First-principles data

Cd4HgSe5 [No. 160]; MACE-MPA-0+D3(BJ) (machine-learned potential); G_Hill 10.79 GPa; E_Hill 29.91 GPa; elastic stiffness coefficient c11 62.97 GPa; elastic stiffness coefficient c12 35.93 GPa; elastic stiffness coefficient c13 31.76 GPa; elastic stiffness coefficient c33 66.86 GPa